* tetragonal Ac1 As2 Pd2 [No. 139]: r2SCAN net spin moment 0.00 μB/atom
* BaCa3N2F2 [P2/c]: HSE06 mean atomic volume 17.3 Å³/atom
* ScNiGa2 [Cmcm]: r2SCAN bulk elastic modulus 119 GPa
* Ga4Al2O9 [C2/m], (100) surface: r2SCAN surface energy 0.71 J/m²
* rhombohedral F1 N1 Pa1 [No. 166], point defect V_N (q = 0): r2SCAN change in net magnetic moment per vacancy 1 μB
* hexagonal Al2 Mo1 [No. 180]: r2SCAN ρ 5.46 g cm⁻³, energy above the convex hull of competing phases 186 meV per atom, cohesive energy 4.44 eV per atom, N(E_F) 0.64 per eV per atom
* Ruddlesden-Popper dibarium stannate (001) surface: RPBE RPBE-calculated hydrogen adsorption energy ΔE_H* 0.37 eV
* orthorhombic Mg4 Sn4 Sr3 [No. 71]: r2SCAN bulk elastic modulus 42 GPa